Calculated properties

[HSE06] Ga on Si's site near the interface of SiO2 on the polar faces of GaN, 5.9 Å into the amorphous SiO2 from interface 1, the Ga face, (0001), of GaN against SiO2, at a site bonded to 4 O (remark: one site in one model): total spin moment in charge state 0 = 1 μB, Ga–O bond length, the shortest bond of the Ga atom, in charge state 0 = 1.749 angstrom, IAO atomic charge of Ga for the defect in charge state 0 = 1.27 e, Hirshfeld spin moment of the O atom carrying the most spin, charge state 0 = 0.64 μB